Calculated properties

compound, space group, case, method, remark, result
glassy Si3N4, -, "reaction Si-N + H2 → Si-H + H-N of one molecule with one Si-N bond, at one 1.66 Å bond picked for a low transition state and for a low product, with the attacked Si bonded to 4 N, and the leaving N to 2 Si at an angle of 113° to the bond", r²SCAN+rVV10, a learned potential made the glass, zero-point vibrational energy correction for the pre-reactive complex with respect to the separated molecule and glass 0.24 eV
PO/Mo(321) adsorption system, -, -, optB88-vdW//rev-vdW-DF2, the same calculation in rev-vdW-DF2 missed its lab check, "formation energy relative to H2O(g), PH3(g) and H2(g) -3.00 eV"
the gas-phase reaction SnMe3(tBu) → SnHMe3 + Me2C=CH2, -, -, r²SCAN-D4//PBE0-D3(BJ), not checked against measurements, "enthalpy of activation, ΔH‡, at T = 298 K for one step 307.2 kJ/mol"
"F-Si(100) surface (2×1, 1 F on each dimer atom)", -, "etch step (*Si)2(*SiF)Si• + FNO(g) → (*Si)2(*SiF)SiF + NO(g) (the dangling bond taking F from FNO), 1.18 nm² cell", HSE06-D3(BJ)//r²SCAN+rVV10, not checked against measurements; other bonds change too, E(separated products) − E(separated reactants) -2.88 eV; reaction energy from separated reactants to adsorbed products -3.80 eV; desorption energy of the gas-phase product 0.91 eV
amorphous InGaZnO4 of low density (4.75 g/cm³), -, "O atom (neighbours Zn at 1.97 Å (which has 3 O), Zn at 2.04 Å (4 O), In at 2.20 Å (6 O), In at 2.25 Å (6 O); 3.54 Å from the defect) at an O vacancy holding one H (charge 0; as H on metal; the missing O was bonded to 1 In, 1 Ga and 1 Zn; nearest metals In at 1.8 Å, Zn at 2.0 Å, Ga at 2.3 Å, In at 3.7 Å and Zn at 4.1 Å)", HSE06 on r²SCAN geometries, not checked against measurements; a learned potential made the glass; this form is never the stable one in HSE06, ¹⁷O a_iso -17.9 MHz; principal ¹⁷O hyperfine coupling constant of smallest magnitude -13.7 MHz; ¹⁷O hyperfine tensor eigenvalue of second-largest magnitude -13.8 MHz; principal ¹⁷O hyperfine coupling constant of largest magnitude -26.1 MHz
C2H4(ads) → 2 CH2(ads) on Mo5Si3(110) with Si termination, -, -, harmonic transition-state theory on rev-vdW-DF2, this method missed its lab check on barriers, "lg(k_fwd/s⁻¹) at 200 °C -1.8; lg(k_fwd/s⁻¹) at 300 °C 0.8; lg(k_fwd/s⁻¹) at 400 °C 2.6; 300 °C reverse rate constant per site at unit coverages, log10(k/s⁻¹) 3.3; log10 of the probability of reaction per surface impingement from the gas at 300 °C -3.8"
the gas-phase reaction MoO(OtBu)4 → MoO(OtBu)3 + OtBu, -, -, PBE0-D3(BJ), -, "r(Mo-O), leaving ligand, reactant geometry 1.888 Å; total Wiberg-Mayer bond order to the leaving ligand 0.83; relaxed force constant of the bond that breaks 299 N/m; Q_Bader(L), L = leaving ligand, reactant geometry -0.51 e; bond snapping energy (electronic, unrelaxed fragments) 375 kJ/mol"
perovskite SrTiO3, -, "(110) film clamped to the lattice of BaSnO3, space group Cc, pseudocubic axes a ≤ b", PBEsol on r²SCAN+rVV10 geometries, not checked against measurements, mean Born effective charge Z*aa of O -2.84 e; average Born effective charge of O along the b axis -2.84 e; mean O Born charge Z* parallel to the c axis -2.60 e
OH-terminated amorphous SiO2 (4.1 OH nm⁻²), -, "band of the O-H stretch of hydrogen-bonded OH bonded to Si (the 2nd highest in wavenumber of 3 such; one mode per cell) at the reacting site after the step O-H* + Hf(NEtMe)4 → O-Hf(NEtMe)3* + HNEtMe, 1.5 nm² cell", rev-vdW-DF2, "one small patch, and a learned potential made the glass; the product may have lower forms", average length of the stretching bonds 0.997 Å
gaseous MoOBr⁻, -, "triplet, anion of: bromooxomolybdenum", PBE0-D3(BJ)//ωB97X-D3(BJ), "the singlet is spin-contaminated, so the true gap is probably about twice this; a ground state's spin is unsure", triplet-to-singlet electronic energy change 0.29 eV
*RhCl(PF3)2 + *AlH2 → *Rh(PF3)2 + *AlH2Cl on the mixed Al/Rh-terminated RhAl(110) surface, -, -, harmonic transition-state theory on RPBE//rev-vdW-DF2, "the barrier may be far too high, as the path may not begin at the reactant's lowest pose; no saddle was found on the path", "lg(kf/s⁻¹) at 200 °C, site-normalised, unit coverages 4.8; lg(kf/s⁻¹) at 300 °C, site-normalised, unit coverages 6.3; lg(kf/s⁻¹) at 400 °C, site-normalised, unit coverages 7.4; 300 °C reverse rate constant per site at unit coverages, log10(k/s⁻¹) -8.7"
free-standing (111) slab of polar orthorhombic (Pca21) HfO2 with 5 cation layers, -, "polar axis c, with 1 × (Cl⁻ added on the positive face and H⁺ added on the negative face) per 45 Å² cell", r²SCAN on r²SCAN+rVV10 geometries, not checked against measurements; sensitive to the arrangement of H, vacuum level on the side the polarization points toward minus that on the opposite side 1.42 eV
unsupported (110) nanosheet comprising 6 cationic layers of t-ZrO2 (P42/nmc), -, "indexed on a 3.6 × 3.6 × 5.2 Å cell, with 2 × (O added as a peroxide) on each face per 26 Å² cell", r²SCAN on r²SCAN+rVV10 geometries, not checked against measurements, "surface energy (mean of both faces, relative to the crystal and free O2 at 0 K) 1.9 J m⁻²; energy with respect to the bulk monoclinic (P21/c) phase and isolated O2 at 0 K 591.0 meV per cation; parent-crystal ΔE vs. bulk monoclinic (P21/c) 79.8 meV per cation; chemisorption energy per O from O2 as a peroxo species on the bare film (negative when favoured) -0.014 eV; absolute value of the vacuum-level discontinuity across the film 0.01 eV"
a-InZnO (In:Zn = 5:1), -, "O atom (of a hydroxyl; neighbours In at 2.14 Å (which has 5 O), In at 2.22 Å (6 O), In at 2.33 Å (5 O); H at 1.001 Å; 1.0 Å from the defect) at interstitial H (charge +1; as a hydroxyl; nearest metals In at 2.5 Å, In at 2.6 Å, In at 2.7 Å, In at 2.9 Å and In at 3.0 Å)", r²SCAN ΔSCF, "a learned potential made the glass; without the cell's charged background, about 0.2 eV higher per unit of positive charge", ΔEB(O 1s) with respect to the pristine-film O average 1.82 eV
transition state of the gas-phase protolysis MoH2Cp2 + HCOOH → MoH(HCOO)Cp2 + H2, -, singlet path, ωB97X-D3(BJ), -, magnitude of ν_imag 537 cm^-1; length of the extra molybdenum-hydrogen bond connecting the two reaction partners 2.43 Å; Mayer bond order for the additional inter-reactant Mo-H bond 0.16; net Hirshfeld charge on the first reactant moiety 0.57 e
hexagonal ruthenium, P63/mmc, "kink in the densely packed steps, which alternate between type A and type B, on the (0001) facet, unreconstructed, from the vicinal (-1 4 -3 25) surface with kinks 9.4 Å apart and terraces 8.3 Å wide, mean of the A and B steps", GGA-PBEsol, the same calculation in r2SCAN+rVV10 missed its lab check, "kink energy 325 meV; estimated mean separation of thermally excited kinks (25 °C, independent-kink approximation) 42000 nm; estimated mean separation of thermally excited kinks (200 °C, independent-kink approximation) 390 nm; estimated mean separation of thermally excited kinks (400 °C, independent-kink approximation) 37 nm"